Computed values

Calculations on substitutional P on the Ge site adjacent to substitutional Al on the Ge site in alpha-quartz GeO2 (space group P3121) (charge +1, spin 1/2, about C1 symmetry, nucleus: Ge with 4 O at 1.72 to 1.83 Å, 1.83 Å from the atom with the most spin) with DFT-HSE06 (remark: HSE06, which gave the structure, may spread the hole too far) yield a nuclear quadrupole coupling constant C_Q of ⁷³Ge of -44.4 MHz, an EFG asymmetry (V_xx − V_yy)/V_zz of 0.29, a net spin within the atom's Voronoi cell of -0.008 electrons, a site-projected net spin of s character (PAW sphere) of -0.004 electrons, a p-orbital spin population in the atom's PAW sphere of -0.012 electrons and a d-orbital spin population in the atom's PAW sphere of 0.003 electrons.